Computed values

| compound | space group | functional | result |
|---|---|---|---|
| FePS | P2/m | r2SCAN meta-GGA | total magnetic moment per atom 0.00 μB/atom |
| Na3PaPu3Te8 | R-3m | r2SCAN+rVV10 | size of the spin moment per protactinium atom with spin-orbit interaction included 0.92 μ_B; size of the spin moment per plutonium atom with spin-orbit interaction included 4.79 μ_B |
| Mn4GaC2 | Cmcm, #63 | r2SCAN meta-GGA | magnetic moment on the gallium atom -0.13 μ_B; magnetic moment on the carbon atom -0.27 μ_B |
| Sc3PtAg2 | P4/mmm, #123 | r2SCAN meta-GGA | interband contribution to ε2 at 3 eV 6.4; interband contribution to ε2 at 5 eV 8.8 |